Simulation summary

rev-vdW-DF2 run on amorphous SiO₂ surface model (OH coverage = 4.1 nm⁻²), band of the C-C stretch of CH3 bonded to C (mixed with the N-C stretch of CH3 bonded to N; the higher in wavenumber of 2 such; one mode per cell) at the reacting site before the step O-H* + O-Hf(NEtMe)3* → (O)2Hf(NEtMe)2* + HNEtMe (earlier: Hf(NEtMe)4 binds at O-H and loses NEtMe as HNEtMe), 1.5 nm² per periodic cell (remark: one small patch, and a learned potential made the glass) finished: mean bond length ⟨r⟩ of the stretching bonds = 1.521 Å
r²SCAN+rVV10 run on HfO₂(1̄11) (monoclinic, hydroxylated, terminal OH 2.3/nm², bridging OH 2.3/nm²), band of the bend of CH bonded to two C and Ru (mixed with the C-C stretch of CH bonded to two C and Ru; the highest in wavenumber of 4 such; one mode per cell) at the reacting site after the step O-H* + Ru(EtCp)(dmpd) → O-Ru(EtCp)* + Hdmpd (dmpd = 2,4-dimethylpentadienyl), 1.3 nm² per periodic cell (remark: not checked against measurements; the product may have lower forms) finished: IIR per cell (E ⊥ surface) = 0.0 km/mol